First-principles data

We ran DFT-PBEsol on AgPt₂Mg₄ [No. 166] (under biaxial strain of -2.4% in the (0001) plane) and found that its DOS near EF (about ±0.2 eV) is 0.361 states/eV per atom, its energy relative to the unstrained structure is 10.92 meV/atom and its ⟨σ∥⟩ (tension positive) is -3.865 GPa. We ran SevenNet-0 (machine-learned potential) on AgNaS [No. 67] and found that its compression modulus is 28 GPa. When Pt₂GeSi [No. 26] is calculated with DFT-PBEsol, the volume is 15.5 Å^3/atom. We ran DFT-r2SCAN on Co11Si5 [Pm-3m] and found that its density ρ is 7.749 g/cm^3, its avg. NN distance rNN is 2.379 Å, its a-axis length is 5.529 Å and its average distance from the Co site to its 8 nearest neighbors is 2.397 Å. We ran r2SCAN+rVV10 on lithium niobate-type magnesium titanate and found that its computed lowest direct band-gap energy E_dir is 4.059 eV. Measurements on MgTiO3 (geikielite, R-3) find a band gap of 3.7 eV. We ran DFT (LDA) on MoK₂F₆ [No. 164] and found that its volume is 13.5 Å^3/atom. When AlBi₂S₄Cl [No. 12] is calculated with DSH, the computed lowest direct band-gap energy E_dir is 2.853 eV. We ran HSEsol on Ni6CuAgIn4 [I4/mmm] (on the lattice of Ni6CuAgAl4) and found that its computed bandgap is 0.00 eV. We ran PET-OMat-S (machine-learned potential) on ZrPdCoSi₂ [No. 5] and found that its Hill shear modulus is 69.28 GPa, its E_VRH is 182.1 GPa, its maximum phonon frequency at Γ (simulation cell) is 515.4 cm-1, its ΔE vs. I4̄m2 order is -19.99 meV/atom, its νH is 0.314 and its longitudinal sound speed in the polycrystalline material is 6.035 km/s. We ran rMS-RPBEl on CuSO4 [I-4] (remark: doubtful: it relaxed to a cell whose proportions differ from the given one's by over 8%) and found that its net spin moment is 0.17 μ_B/atom. When KMn2F7 [Cmmm] is calculated with DFT-PBEsol, the DOS near EF (about ±0.2 eV) is 0.170 states/eV per atom, the spin polarization ratio near the Fermi energy is 100 % and the largest single-site spin moment (m_max) is 3.419 Bohr magnetons. We ran DFT-PBEsol on marcasite-type iron diselenide (remark: without LO-TO splitting) and found that its highest phonon wavenumber at q = 0 (without LO–TO splitting) is 328 cm-1. We ran PET-OMAD-S (machine-learned potential) on Al₅GaP₅As [No. 156] (under biaxial strain of -2.4% in the (0001) plane) and found that its energy relative to the unstrained structure is 13.27 meV/atom and its ⟨σ∥⟩ (tension positive) is -4.376 GPa. We ran rVV10 on C₂H₈IN [No. 12] and found that its lowest q = 0 optical phonon frequency ν_opt (minus sign if imaginary) is 41.28 cm-1. We ran DFT-r2SCAN on GaCdIr₂ [No. 225] and found that its volume is 15.2 Å^3/atom. We ran PBEsol+SOC on Rb2UBr6 [Fm-3m] (+4.5% biaxial strain in the (001) plane) and found that its net spin moment is 0.18 μ_B/atom. When Ni₂AuCuCo [No. 99] (under biaxial strain of -1.6% in the (001) plane) is calculated with DFT-HSE06 (remark: doubtful: the cell isn't fully relaxed), the DOS near EF (about ±0.2 eV) is 0.356 states/eV per atom, the spin polarization ratio near the Fermi energy is -36.57 %, the largest single-site spin moment (m_max) is 2.325 Bohr magnetons, the energy relative to the unstrained structure is 5.244 meV/atom and the ⟨σ∥⟩ (tension positive) is -2.793 GPa. When LaW2SiGeC [P4mm] is calculated with vdW-DF2, the volume is 18.0 Å^3/atom. We ran DFT-r2SCAN on TlHg₂LiTe₄ [No. 121] and found that its conduction-band effective mass is 0.06 m_0. We ran DFT (LDA) on Al₃Zn₃Ti₂ [No. 47] (remark: doubtful: it includes the strain energy of another functional's geometry) and found that its ΔHf is -0.39 eV atom⁻¹. When Mo₂NbTiO₆ [No. 146] (P = 10 GPa) is calculated with DFT-PBEsol, the DOS near EF (about ±0.2 eV) is 0.684 states/eV per atom and the largest single-site spin moment (m_max) is 0.000 Bohr magnetons. When FePdS2 [P-6m2] is calculated with DFT-r2SCAN, the elastic modulus C12 is 49.24 GPa, the elastic modulus C13 is 57.25 GPa, the elastic modulus C33 is 388.6 GPa, the elastic modulus C44 is 26.84 GPa, the largest single-site spin moment (m_max) is 2.581 Bohr magnetons and the νH is 0.306. When C12H18Cd2Cl4N6S2 [P-1] is calculated with HSE06+D3(BJ), the computed bandgap is 4.27 eV. When SrTeWO6 [P3] (on the lattice of BaTeWO6) is calculated with DFT-PBEsol, the conduction-band effective mass is 4.54 m_0.